## C10H15N3O8 in P1
rev-vdW-DF2 results
remark: doubtful
electron effective mass: 4.23 electron masses

## wurtzite magnesium telluride, -1.5% uniaxial deformation along [11-20]
r2SCAN results
electron effective mass: 0.19 electron masses